DFT results

HSE predicts that a Si atom (bonded to 3 O at 1.57 to 1.67 Å and 1 N at 1.80 Å; 2.1 Å from the defect's centre; 1.1 Å into the amorphous SiO2 from the interface at the N face (000-1) of GaN) at an O vacancy (charge +2; 1.3 Å into the amorphous SiO2 from the interface at the N face (000-1) of GaN) in a stack of SiO2/GaN stack with interfaces on the polar GaN faces (remark: one small model of the interface; includes a wider rearrangement of the stack) has an intrinsic-atomic-orbital (IAO) charge of Si (ground state) of 1.70 e.
HSE gives a Si atom (bonded to 2 Si at 2.36 to 2.49 Å and 1 Ge at 2.40 Å; 2.0 Å from the defect's centre; 2.1 Å into the Si0.5Ge0.5 from the interface) at a Ge vacancy (charge 0; 3.5 Å into the Si0.5Ge0.5 from the interface) in a stack of pseudomorphic Si0.5Ge0.5/Si(001) (remark: one small model of the interface) an intrinsic-atomic-orbital (IAO) charge of Si (ground state) of 0.01 e.
HSE gives a Si atom (bonded to 4 O at 1.59 to 1.66 Å; 2.4 Å from the defect's centre; 3.1 Å into the amorphous SiO2 from the interface at the C face (000-1) of 4H-SiC) at an O vacancy (charge +1; spin moment 1 μB; 5.4 Å into the amorphous SiO2 from the interface at the C face (000-1) of 4H-SiC) in a stack of nitrogen-containing SiO2 on the ±(0001) surfaces of 4H-SiC (remark: one small model of the interface; the carrier is trapped on other atoms nearby) an intrinsic-atomic-orbital (IAO) charge of Si (ground state) of 1.80 e.
HSE predicts that a Si atom (bonded to 1 H at 1.46 Å and 3 O at 1.63 Å; bonded to the added H; 2.1 Å into the amorphous SiO2 from the Si0.75Ge0.25/SiO2 interface at the channel's lower face) at interstitial H (charge -1; 2.0 Å into the amorphous SiO2 from the Si0.75Ge0.25/SiO2 interface at the channel's lower face) in a stack of HfO2/SiO2 on strained Si0.75Ge0.25(001) lattice-matched in plane to Si (remark: one small model of the interface; the alloy is an ordered stand-in; atoms move off their sites) has an intrinsic-atomic-orbital (IAO) charge of Si (ground state) of 1.55 e.
HSE gives a Si atom (bonded to 4 O at 1.56 to 1.79 Å; 3.5 Å from the defect's centre; 2.9 Å into the amorphous SiO2 from the interface) at an O vacancy (charge +2; 3.4 Å into the amorphous SiO2 from the interface) in a stack of monoclinic HfO2(001) slab supported on non-crystalline SiO2 (remark: one small model of the interface; atoms move off their sites) an intrinsic-atomic-orbital (IAO) charge of Si (ground state) of 1.82 e.
HSE gives a Si atom (bonded to 2 O at 1.64 to 1.66 Å, 1 Si at 2.31 Å and 1 Ge at 2.33 Å; bonded to the added O; 0.8 Å into the Si0.5Ge0.5 from the Si0.5Ge0.5/SiO2 interface at the channel's upper face) at a Si dangling bond (backed by one Ge, one O and one Si) with added OH (charge 0; 0.2 Å into the amorphous SiO2 from the Si0.5Ge0.5/SiO2 interface at the channel's upper face) in a stack of HfO2/SiO2 on strained Si0.5Ge0.5(001) lattice-matched in plane to Si (remark: one small model of the interface; the alloy is an ordered stand-in) an intrinsic-atomic-orbital (IAO) charge of Si (ground state) of 1.07 e.
HSE gives a Si atom (bonded to 1 F at 1.59 Å, 2 O at 1.60 to 1.61 Å and 1 Si at 2.32 Å; bonded to the added F; 1.3 Å into the amorphous SiO2 from the interface) at a Si dangling bond (backed by two O and one Si) with added F (charge 0; 1.7 Å into the amorphous SiO2 from the interface) in a stack of SiO2-on-silicon system with (110) substrate orientation (remark: one small model of the interface) an intrinsic-atomic-orbital (IAO) charge of Si (ground state) of 1.56 e.
HSE gives a Si atom (bonded to 4 N at 1.66 to 1.76 Å; 3.4 Å from the defect's centre; 3.3 Å into the amorphous Si3N4 from the interface at the N face (000-1) of Al0.25Ga0.75N) at an N vacancy (charge -1; 4.0 Å into the amorphous Si3N4 from the interface at the N face (000-1) of Al0.25Ga0.75N) in a stack of Si3N4 on the polar faces of Al0.25Ga0.75N (remark: one small model of the interface; a bond of the stack has broken) an intrinsic-atomic-orbital (IAO) charge of Si (ground state) of 1.46 e.
HSE gives a Si atom (bonded to 1 H at 1.48 Å, 2 O at 1.62 to 1.63 Å and 1 Si at 2.38 Å; bonded to the added H; 0.2 Å into the amorphous SiO2 from the Si/SiO2 interface at the channel's upper face) at interstitial H (charge 0; spin moment 1 μB; 1.3 Å into the amorphous SiO2 from the Si/SiO2 interface at the channel's upper face) in a stack of ZrO2/SiO2/(001) Si heterostructure (remark: one small model of the interface) an intrinsic-atomic-orbital (IAO) charge of Si (ground state) of 1.14 e.
HSE predicts that a Si atom (bonded to 4 Si at 2.30 to 2.48 Å; 3.5 Å from the defect's centre; 2.6 Å into the Si from the interface) at an N dangling bond (backed by two Si) with added H (charge +2; 0.1 Å into the amorphous Si3N4 from the interface) in a stack of Si3N4-on-silicon system with (001) substrate orientation (remark: one small model of the interface; includes a wider rearrangement of the stack) has an intrinsic-atomic-orbital (IAO) charge of Si (ground state) of -0.10 e.